TaHf2O4H4 (space group P21/m)
functional: r2SCAN
total magnetic moment per atom: 0.00 μB/atom

Ca2PtHgAs2 (space group Pmmn)
functional: r²SCAN+rVV10
total magnetic moment per atom: 0.00 μB/atom

GeW2S6 (space group P21/c)
functional: r²SCAN+rVV10
total magnetic moment per atom: 0.00 μB/atom

ScTaF8 (space group P21)
functional: r²SCAN+rVV10
total magnetic moment per atom: 0.00 μB/atom